crystal	symmetry	system	functional	remark	result
self-trapped holes (a peroxide at charge +2) in amorphous Ga-Zn oxide (Ga:Zn = 1:2)	-	EF at the bottom of the conduction band, pristine film as reference	HSE06	a learned potential made the glass; not checked against measurements, and a related check on crystals missed	standard deviation over sites at the top of the valence band of the formation energy (charge +2) 0.54 eV
interstitial O near SiO2 on Si-strained Si0.5Ge0.5(001)	-	0.9 Å into the Si0.5Ge0.5 from interface 2, bonded to 2 Si at charge 0, bonded to 2 Si at charge -2, Fermi level at the VBM of Si0.5Ge0.5, against O2 molecules	HSE06	one site in one model; the defect moves or rebonds away from this site; not checked against measurements	formation energy (charge 0) -3.68 eV
OH-terminated SiO2(101) (α-cristobalite, single silanols, 4.9 OH nm⁻²)	-	etch step (*NH)SiF(CH3)2 + HF(g) + H2O(g) → *NH2 + H2O(g) + SiF2(CH3)2(g) (HF breaking the last Si-N back bond, with H2O as the proton's relay), 1.63 nm² slab model	RPBE//r2SCAN+rVV10	r2SCAN+rVV10 missed its lab check on barriers; a higher saddle may lie on the way	activation barrier (from the adsorbed state) 1.06 eV; transition-state energy (relative to the separated reactants) 0.24 eV; reverse barrier (from the adsorbed products) 1.18 eV; overall barrier (largest rise from any state to a later one, desorption included) 1.06 eV
tetragonal (P42/nmc) ZrO2 with La on 6.25% of the cation sites and Nb on 6.25% of the cation sites	-	clamped to the polar phase's (001) plane at -2% biaxial strain, in its own lowest orientation, one quasi-random Zr28La2Nb2O64 cell	LDA	the same calculation in r2SCAN+rVV10 missed its lab check	energy relative to the polar Pca21 film -29.0 meV per formula unit
aqueous reaction in which H2O2 combined with HCl oxidizes the silicon–silicon bond of SiF3-SiH3 (a molecular model of silicon)	-	multi-step oxidation pathway, 3 extra explicit waters, 1 mol L⁻¹ pre-associated etchant	r2SCAN-D4/SMD//B3LYP-D4	this method missed its lab check	Gibbs energy barrier at 25 °C (largest rise from the reactants or any minimum reached first) 36.9 kJ/mol; log10 of the Eyring rate per bond in s⁻¹ (25 °C, 1 mol/L of preassociated etchant) 6.3
first intermediate in the aqueous cleavage of the Ge-N bond of GeF3-NHGe(OH)3 (a cluster model of the oxidised surface of a nitride of Ge) by water	-	3 further explicit waters, in pure water, associative path; at this point: adduct	ωB97M-V/SMD//B3LYP-D4	-	Ge-N Wiberg bond order (bond to the leaving group) 0.84; intrinsic atomic orbital charge on the central Ge 1.84 e; intrinsic atomic orbital charge on the leaving N -1.10 e; Ge-O Wiberg bond order (new bond) 0.45
Si dangling bond with three Si back-bonds in the near-interface region of Si(001) covered by HfSiO4	-	0.5 Å into the Si from interface 2, the lower (001) face of Si against HfSiO4, total charge 0, reaction: Si-Cl + H2O → Si-OH + HCl	HISS	one path at one site in one model; the climb out of an intermediate well exceeds this barrier; more than one step, with one saddle converged; not checked against measurements	reverse barrier 0.07 eV
monoclinic ZrO2(001) hydroxylated to 7.5 bridged OH groups/nm²	-	C atom (in C6H16HfN2; bonded to 3 H and N; one of 2 alike) of the adsorbed product of the step O-H* + O-Hf(NEtMe)3* → (O)2Hf(NEtMe)2* + HNEtMe (earlier: Hf(NEtMe)4 binds at O-H and loses NEtMe as HNEtMe), surface coverage 0.93 nm⁻²	r2SCAN on r2SCAN+rVV10 geometries	the product may have lower forms	Bader charge of C (ground state) 0.41 e; Bader charge of C (with the core hole, counting its charge) -0.73 e; adsorbate's gain of Bader electrons with the core hole (which overstates the charge transfer) 0.17; range of the initial-state C 1s shifts over the like atoms (highest less lowest) 0.11 eV
SiH2Cl on Si-terminated tetragonal MoSi2(112) with 6.5 preadsorbed Br atoms per nm²	-	lateral cell area: 1.24 nm²	rev-vdW-DF2	this method missed its lab check on clean surfaces; the surface itself rearranges; the layer rearranges into a higher form than its reference, and a lower one may exist; an adsorbed state may be short-lived; the layer has a lower arrangement that the search missed	change in adsorption energy from the clean surface (positive if weaker) 0.81 eV
clean β-Ga2O3(010)	-	ordered monolayer of the thiol C12H26S (R-SH → RS* + H*, R = dodecyl, H* on a surface anion), molecules packed at 1.46 per nm², 1 to a cell	optB88-vdW on rev-vdW-DF2 geometries	this kind of calculation missed its lab check; such changes were mostly too negative	change in work function on coating (the step in the vacuum level, with no band bending) -1.34 eV
W	Pm-3n	A15 structure, uniaxial tension along [110], all other stress components relaxed	r²SCAN	-	strain energy (at 15% tensile strain) 276.5 meV/atom
SiO2/4H-SiC (polar faces, model 3)	-	C atom (bonded to 1 P at 1.92 Å and 3 Si at 1.92 to 1.95 Å; bonded to the added P; 1.2 Å into the 4H-SiC from the interface at the Si face (0001) of 4H-SiC) at a Si dangling bond (backed by three C) with P in place of the Si (charge 0; 0.5 Å into the 4H-SiC from the interface at the Si face (0001) of 4H-SiC) in a stack	HSE06 ΔSCF	atoms' shifts narrowly missed their lab check; one small model of the interface	core-level C 1s binding-energy shift (relative to the mean line inside the 4H-SiC without the defect) 0.74 eV
the first transition state in the aqueous cleavage of the Si-N bond of Si(NH2)2(OH)-NHSiH3 (a cluster model of silicon nitride) by water	-	4 further explicit waters, in pure water, associative path; at this point: Si-O forms	ωB97M-V/SMD//B3LYP-D4	-	Si-N Wiberg bond order (bond to the leaving group) 0.75; intrinsic atomic orbital charge on the central Si 1.75 e; intrinsic atomic orbital charge on the leaving N -1.19 e; Si-O Wiberg bond order (forming bond) 0.18
amorphous In-Ga-Zn-O (In:Ga:Zn = 2:1:1)	-	O atom (bonded to 2 In and 2 Ga; 3.92 Å from the defect) at an O vacancy with one H 3.4 Å away (charge -1; as H on metal; the missing O was bonded to 3 In and 1 Zn; the metals nearest to the vacant site are Ga at 1.6 Å, In at 1.7 Å, In at 2.4 Å, Zn at 3.0 Å and In at 3.6 Å)	r²SCAN	such values missed their lab check; a learned potential made the glass; metals trap two of the electrons, and in HSE06 such forms are almost never as stable as charge +1	quadrupole coupling C_Q of ¹⁷O -2.61 MHz; field-gradient asymmetry η 0.53
gas-phase abstraction Co(Me-amd)2 + OH → Co(CH3NC(CH2)NCH3)(Me-amd) + H2O	-	Me-amd: N,N'-dimethylacetamidinate	transition-state theory with Eckart tunneling on r2SCAN-D4//ωB97X-D3(BJ)	not checked against measurements; overstated, as the saddle lies below the reactants	log10 of the rate constant in cm³ molecule⁻¹ s⁻¹ (100 °C, high-pressure limit) -9.3; log10 of the rate constant in cm³ molecule⁻¹ s⁻¹ (200 °C, high-pressure limit) -9.2; log10 of the rate constant in cm³ molecule⁻¹ s⁻¹ (300 °C, high-pressure limit) -9.2; log10 of the rate constant in cm³ molecule⁻¹ s⁻¹ (400 °C, high-pressure limit) -9.2
C54-TiSi2(001), restructured from the clean surface, after adsorbing 5.1 F per nm²	-	reaction F(g) → F(surface), A = 1.57 nm² per surface cell	rev-vdW-DF2//r2SCAN+rVV10	not checked against measurements; a rebuilt layer, which a real surface needn't reach	mean reaction energy (from zero up to this coverage) -5.62 eV